Computed values

Compound; Symmetry; Theory; Remark; Mixing enthalpy with respect to C2/m LaZnAl and C2/m LaZnIn [meV atom⁻¹]
La2Zn2AlIn; Cm; WC; doubtful: it includes the strain energy of another functional's geometry; 4.159